LiCrGe2O6 (space group C2/c) / r2SCAN+U (remark: the magnetic order is undecided) / magnetization M 0.30 Bohr magnetons per atom
LiAu$_{3}$Cd (space group C2/c) / isotropic Eliashberg theory in r2SCAN / superconducting critical temperature T$_{c}$ from the isotropic Eliashberg equations 0.0 K